Task: estimate the HSE03+SOC result for a boron dopant on a carbon site in C2InSiTi4 (P-6m2) (1 in 8).
Answer: density of states within about 0.4 eV of the Fermi level 0.316 states/eV per atom

Q: What does DFT (PBEsol) give for a neutral germanium monovacancy (next to 4 Ge, 1 Nb, 1 Si and 4 W) in Ge2NbSi2W (P4mm) (24-atom cell)?
A: The density of states within about 0.4 eV of the Fermi level is 0.411 states/eV per atom.

Task: estimate the DFT (PBEsol) result for a neutral copper monovacancy (site 1 of 2) in Cu4ScY5 (P4/mmm) (40-atom cell).
Answer: density of states within about 0.4 eV of the Fermi level 1.010 states/eV per atom

Task: estimate the DFT (PBEsol) result for C substituting for O in Zr6NO (R32) (1 in 4).
Answer: density of states within about 0.4 eV of the Fermi level 0.772 states/eV per atom